First-principles data

clean (111) facet of Cu, reaction Ru(tmm)(CO)3 → Ru(CO)3* + tmm* (Ru(tmm)(CO)3 = tricarbonyl(trimethylenemethane)ruthenium) at a full inhibitor layer of hexanethiol (bound by HexSH → C6H13S* + ½ H2; 6.1 per nm²), less one molecule per cell,, 1.48 nm² cell; r2SCAN+rVV10 (remark: not checked against measurements; a surface atom is drawn up, over an unknown barrier; from a constrained structure, not a true saddle); transition-state energy relative to the separated reactants: 3.42 eV; activation energy Ea referenced to the adsorbed state: 3.99 eV; ΔETS = ETS(with inhibitor) − ETS(without inhibitor), best site on each surface: 3.96 eV
vitreous Al₂O₃, reaction Al-O + HF → Al-F + H-O of one molecule with one Al-O bond, at one 1.88 Å bond picked for a low transition state, with the attacked Al bonded to 5 O, and the leaving O to 3 Al at angles of 94° and 131° to the bond; rev-vdW-DF2 on r2SCAN+rVV10 geometries (remark: barely checked against measurements; a learned potential made the glass; probably about 0.2 eV too low, to judge by coupled cluster on molecules; the search is unsure in glasses with a metal); ETS (vs. free gas + empty glass): -0.41 eV
amorphous SiO₂ surface bearing 4.1 OH groups per nm², reaction O-H* + Ru(EtCp)2 → O-Ru(EtCp)* + EtCpH (Ru(EtCp)2 = bis(ethylcyclopentadienyl)ruthenium) at a full inhibitor layer of butyl(dimethylamino)dimethylsilane (bound by SiMe2(nBu)(NMe2) + H* → SiC6H15* + C2H7N; 2.1 per nm²), less one molecule per cell,, 1.45 nm² cell; HSE06-D3(BJ)//r2SCAN+rVV10 (remark: not checked against measurements; an unconfirmed saddle; one patch of a glass that a learned potential made; the slab has a lower form); transition-state energy relative to the separated reactants: 1.13 eV; activation energy Ea referenced to the adsorbed state: 2.30 eV
bare Ru(0001), reaction HfCp(NMe2)3 → C11H22HfN3* + H* (by C-H scission; HfCp(NMe2)3 = (cyclopentadienyl)tris(dimethylamido)hafnium) at a full inhibitor layer of diethyl sulfide (bound by Et2S → C2H5S* + C2H5*; 2.5 per nm²), 1.57 nm² cell; r2SCAN+rVV10 (remark: not checked against measurements; an unconfirmed saddle; the inhibitors move aside, over an unknown barrier); transition-state energy relative to the separated reactants: 0.29 eV; activation energy Ea referenced to the adsorbed state: 1.19 eV; ΔETS = ETS(with inhibitor) − ETS(without inhibitor), best site on each surface: 3.35 eV